Our DFT code (r2SCAN) predicts that C in Si(001) at −2.5% strain under Sb at Δμ = −0.48 eV has a surface energy (E_surf) of 0.866 J/m2, a critical Δμ for surface clearing of -1.01 eV, an average surface stress σs of -0.587 N/m, a distance to the nearest phase boundary of 0.53 eV and an E_segr of 0.331 eV.

VASP (PBE) predicts that Ge in +4% strained Si(001) in the presence of Sb (Δμ = −0.05 eV) has a surface energy (E_surf) of 0.318 J/m2, a critical Δμ for surface clearing of -1.01 eV, an average surface stress σs of 0.201 N/m and a distance to the nearest phase boundary of 0.83 eV.

DFT (r2SCAN) gives Ga incorporated in Ge(001) under Br exposure with Δμ(Br) = −0.04 eV a surface energy (E_surf) of 0.263 J/m2, a critical Δμ for surface clearing of -0.854 eV, a distance to the nearest phase boundary of 0.77 eV and an E_segr of -0.0489 eV.